Computed values

According to PBE+D3(BJ), a nanosheet of TaSnS2Se2 (P2/m) (thickness of 2 layers) has a nearest-neighbor distance averaged over all atoms of 2.551 angstrom, a vertical distance between the top and bottom atoms of 9.073 angstrom and a mean interlayer distance of 5.842 angstrom. At the DFT (PBEsol) level, a slab model of the (110) surface of TiTaSi4 (around 8 Å in thickness, indices relative to the ordered structure's axes, outermost Si exchanged for Ge) shows a nearest-neighbor distance averaged over all atoms of 2.518 angstrom, a vertical distance between the top and bottom atoms of 7.585 angstrom and a nearest-neighbor distance between a substituted site and the rest of the film of 2.537 angstrom. According to PBE+D3(BJ), a nanosheet of MoSSe (Imm2) (thickness of 2 layers) has a nearest-neighbor distance averaged over all atoms of 2.441 angstrom, a vertical distance between the top and bottom atoms of 9.674 angstrom and a mean interlayer distance of 6.253 angstrom. According to DFT (PBEsol), the (010) surface plane of tantalum pentoxide (Cmmm) (film thickness 6.5 Å) has a nearest-neighbor distance averaged over all atoms of 1.926 angstrom, a z_max − z_min of the slab's atomic positions of 4.517 angstrom and a minimum nearest-neighbour distance of 1.879 angstrom. At the DFT (PBE) level, the (11-20) surface plane of AgIn (P3m1) (film thickness 4.9 Å) shows a nearest-neighbor distance averaged over all atoms of 2.849 angstrom, a z_max − z_min of the slab's atomic positions of 3.473 angstrom and a minimum nearest-neighbour distance of 2.742 angstrom. At the PBE+D3(BJ) level, a sheet of BiSb3Se2Te4 (Pm) (1 layer) shows a nearest-neighbor distance averaged over all atoms of 2.981 angstrom, a vertical distance between the top and bottom atoms of 7.152 angstrom, a lattice parameter a of 4.189 angstrom and a cell parameter along the b axis of 7.266 angstrom. At the DFT (PBEsol) level, the (11-20) surface plane of α-germanium telluride (R3m) (film thickness 8.3 Å) shows a nearest-neighbor distance averaged over all atoms of 2.775 angstrom, a z_max − z_min of the slab's atomic positions of 6.464 angstrom and a minimum nearest-neighbour distance of 2.774 angstrom. According to DFT (PBE), the (001) surface plane of trirutile magnesium tantalate (film thickness 18.5 Å) has a nearest-neighbor distance averaged over all atoms of 1.951 angstrom, a z_max − z_min of the slab's atomic positions of 17.86 angstrom and a minimum nearest-neighbour distance of 1.862 angstrom. According to DFT (PBEsol), the (11-20) surface of InGaSbBi (R3m) (9.1 Å film) has a nearest-neighbor distance averaged over all atoms of 2.731 angstrom, a z_max − z_min of the slab's atomic positions of 7.942 angstrom and a minimum nearest-neighbour distance of 2.653 angstrom. According to DFT (PBE), the (001) surface plane of K2Au2GeSe4 (Fddd) (film thickness 11.8 Å) has a nearest-neighbor distance averaged over all atoms of 2.657 angstrom, a z_max − z_min of the slab's atomic positions of 8.960 angstrom and a minimum nearest-neighbour distance of 2.408 angstrom. According to DFT (PBE), the (110) surface plane of PtNiSi (F-43m) (film thickness 5.9 Å) has a nearest-neighbor distance averaged over all atoms of 2.361 angstrom, a z_max − z_min of the slab's atomic positions of 3.934 angstrom and a minimum nearest-neighbour distance of 2.339 angstrom. At the DFT (PBEsol) level, the (010) surface plane of Ge3Si2C (Cm) (film thickness 7.2 Å) shows a nearest-neighbor distance averaged over all atoms of 2.049 angstrom, a z_max − z_min of the slab's atomic positions of 6.202 angstrom and a minimum nearest-neighbour distance of 1.794 angstrom. At the DFT (LDA) level, the (11-20) surface plane of CdNiO2 (P3m1) (film thickness 6.5 Å) shows a nearest-neighbor distance averaged over all atoms of 1.897 angstrom, a z_max − z_min of the slab's atomic positions of 5.374 angstrom and a minimum nearest-neighbour distance of 1.779 angstrom. According to DFT (PBE), the (001) surface plane of CoWP (Pnma) (film thickness 13.5 Å) has a nearest-neighbor distance averaged over all atoms of 2.263 angstrom, a z_max − z_min of the slab's atomic positions of 12.26 angstrom and a minimum nearest-neighbour distance of 2.167 angstrom. According to DFT (PBE), the (11-20) surface plane of B3P2Sb (P3m1) (film thickness 10.2 Å) has a nearest-neighbor distance averaged over all atoms of 1.989 angstrom, a z_max − z_min of the slab's atomic positions of 9.650 angstrom and a minimum nearest-neighbour distance of 1.903 angstrom. According to DFT (PBEsol), the (11-20) surface plane of TiWCP (R3m) (film thickness 7.8 Å) has a nearest-neighbor distance averaged over all atoms of 2.163 angstrom, a z_max − z_min of the slab's atomic positions of 6.758 angstrom and a minimum nearest-neighbour distance of 2.010 angstrom. At the rev-vdW-DF2 level, a nanosheet of 2H-tungsten ditelluride (P63/mmc) (thickness of 3 layers) shows a nearest-neighbor distance averaged over all atoms of 2.736 angstrom, a vertical distance between the top and bottom atoms of 17.73 angstrom and a mean interlayer distance of 7.045 angstrom. According to DFT (PBE), the (010) surface of GeSi2N4 (P21/m) (6.0 Å film) has a nearest-neighbor distance averaged over all atoms of 1.698 angstrom, a z_max − z_min of the slab's atomic positions of 4.971 angstrom and a minimum nearest-neighbour distance of 1.616 angstrom. According to DFT (PBE), the (100) surface plane of TiBrCl (P4/nmm) (film thickness 4.6 Å) has a nearest-neighbor distance averaged over all atoms of 2.572 angstrom, a z_max − z_min of the slab's atomic positions of 2.808 angstrom and a minimum nearest-neighbour distance of 2.525 angstrom. According to DFT (r2SCAN), the (110) surface plane of B2 LiHg (film thickness 11.5 Å) has a nearest-neighbor distance averaged over all atoms of 2.834 angstrom, a z_max − z_min of the slab's atomic positions of 9.582 angstrom and a minimum nearest-neighbour distance of 2.789 angstrom. According to DFT (PBEsol), the (010) surface plane of RbAgHfTe3 (P21/m) (film thickness 4.2 Å) has a nearest-neighbor distance averaged over all atoms of 2.858 angstrom, a z_max − z_min of the slab's atomic positions of 3.546 angstrom and a minimum nearest-neighbour distance of 2.681 angstrom. At the PBE+D3(BJ) level, a sheet of β-V2O5 (P21/m) (1 layer) shows a nearest-neighbor distance averaged over all atoms of 1.698 angstrom, a vertical distance between the top and bottom atoms of 7.086 angstrom, a lattice parameter a of 3.538 angstrom and a cell parameter along the b axis of 6.308 angstrom. At the DFT (PBE) level, the (100) surface plane of TiAl4 (C2/m) (film thickness 10.9 Å) shows a nearest-neighbor distance averaged over all atoms of 2.726 angstrom, a z_max − z_min of the slab's atomic positions of 10.02 angstrom and a minimum nearest-neighbour distance of 2.662 angstrom. According to DFT (PBE), the (111) surface plane of nickel (film thickness 6.1 Å) has a nearest-neighbor distance averaged over all atoms of 2.463 angstrom, a z_max − z_min of the slab's atomic positions of 4.002 angstrom and a minimum nearest-neighbour distance of 2.463 angstrom. According to PBE+D3(BJ), a sheet of HfZrSe2Te2 (Pm) (2 layers) has a nearest-neighbor distance averaged over all atoms of 2.735 angstrom, a vertical distance between the top and bottom atoms of 9.778 angstrom and a mean interlayer distance of 6.376 angstrom. At the DFT (PBE) level, the (100) surface of FeCoNi (Imm2) (3.7 Å film) shows a nearest-neighbor distance averaged over all atoms of 2.347 angstrom, a z_max − z_min of the slab's atomic positions of 2.333 angstrom and a minimum nearest-neighbour distance of 2.234 angstrom. According to DFT (PBE), the (110) surface plane of B2 ScRu (Pm-3m) (film thickness 18.2 Å) has a nearest-neighbor distance averaged over all atoms of 2.753 angstrom, a z_max − z_min of the slab's atomic positions of 15.85 angstrom and a minimum nearest-neighbour distance of 2.727 angstrom. According to DFT (PBEsol), the (11-20) surface of YAuGe (P63mc) (4.4 Å film) has a nearest-neighbor distance averaged over all atoms of 2.743 angstrom, a z_max − z_min of the slab's atomic positions of 2.526 angstrom and a minimum nearest-neighbour distance of 2.667 angstrom. At the DFT (PBE) level, the (10-10) surface plane of BaCu (P63/mmc) (film thickness 3.9 Å) shows a nearest-neighbor distance averaged over all atoms of 2.739 angstrom, a z_max − z_min of the slab's atomic positions of 2.527 angstrom and a minimum nearest-neighbour distance of 2.480 angstrom. According to DFT (PBE), the (010) surface plane of Nb2VSn (Ama2) (film thickness 7.3 Å) has a nearest-neighbor distance averaged over all atoms of 2.572 angstrom, a z_max − z_min of the slab's atomic positions of 7.278 angstrom and a minimum nearest-neighbour distance of 2.397 angstrom. According to DFT (PBEsol), the (111) surface plane of L12 TiCo3 (film thickness 6.1 Å) has a nearest-neighbor distance averaged over all atoms of 2.472 angstrom, a z_max − z_min of the slab's atomic positions of 4.038 angstrom and a minimum nearest-neighbour distance of 2.469 angstrom. At the DFT (PBE) level, the (100) surface plane of ordered PbS0.8Te0.2 (C2/m) (film thickness 12.4 Å) shows a nearest-neighbor distance averaged over all atoms of 2.822 angstrom, a z_max − z_min of the slab's atomic positions of 10.90 angstrom and a minimum nearest-neighbour distance of 2.709 angstrom.